Simulation summary

Experiment gives unstrained ZnS (2H, P63mc) a band gap of 3.91 eV (2 K, gap at Gamma). Within HSE06@PBE, hexagonal ZnS (+2.4% uniaxial strain along [0001], other dimensions held) is found to have a theoretical band gap of 3.27 eV.

Within r²SCAN, RbKMg2F6 in Fm-3m is found to have a theoretical band gap of 8.30 eV.

scheelite-type MoSrO4 was studied in LAK, where its theoretical band gap equals 4.18 eV.

When In0.5Al0.5P (alloy, F-43m) is measured, the smallest direct gap is 2.61 eV (film, 6e+17 carriers per cm³, p-type cladding layer in laser structure, photoreflectance). Within PBE, trigonal ordered In0.5Al0.5P in P3m1, No. 156 (+0.8% biaxial strain in the (0001) plane) is found to have a theoretical band gap of 1.55 eV.